CsCl-type ZrIr was studied in DFT-r2SCAN, where its calculated energy gap equals 0.00 eV. The (110) surface plane of intermetallic MnPt₄Ga₂ (Ibam, no. 72) was studied in DFT-r2SCAN (remark: on (110), O next to Ga, H to Pt), where its Ea(H₂O(g) dissociative adsorption, r2SCAN) equals 0.11 eV, its kinetic barrier to dissociation of surface-bound H₂O with the r2SCAN meta-GGA equals 0.62 eV, its transition-state energy ETS for dissociative adsorption of H₂O (r²SCAN) equals 0.11 eV and its energy of dissociatively adsorbed H₂O with adjacent fragments, using the r²SCAN functional equals -0.48 eV. Within DFT-HSE06, Na₂Ba₂(O₂)₃ (P2₁/c, no. 14) is found to have a calculated minimum direct band gap of 4.92 eV and a calculated fundamental gap including spin–orbit effects of 4.81 eV. GaVSiO₅ (Pnma, no. 62) was studied in DFT-r2SCAN, where its largest atomic magnetic moment equals 1.50 Bohr magnetons, its μ0M equals 0.00 T and its energy by which FM order is favored over the best competing order equals -34 meV per magnetic atom. LiY2AgTe4 (P-4) was studied in DD-RSH-CAM with spin-orbit coupling, where its calculated energy gap equals 1.43 eV. intermetallic Pr₂NiZn (P2₁/m, no. 11) was studied in DFT-r2SCAN (remark: 4f moments left out), where its total magnetic moment per atom equals 0.00 μB per atom. Within r2SCAN, against HSE06's band edges, a H interstitial in ZnTe (zinc telluride) is found to have a donor ionization energy ΔED from the conduction band edge of 1.14 eV, an acceptor charge transition level referenced to the VBM of 1.09 eV, a deepest defect level measured from the nearest band edge of 1.09 eV and a formation energy of H_i⁺ at the VBM of 1.22 eV. Within DFT-HSE06, hexagonal neodymium hydroxide (remark: 4f levels left out) is found to have a calculated energy gap of 5.46 eV.